According to PBEsol, In3AlP4 (P-4m2) has a formation energy of -0.29 eV per atom.

At the PET-OMAD-S (machine-learned potential) level, A15 GeV3 shows a formation energy of -0.38 eV per atom. In the lab, GeV3 (Pm-3n) shows a formation enthalpy of -141.2 kJ/mol (cubic, 298 K).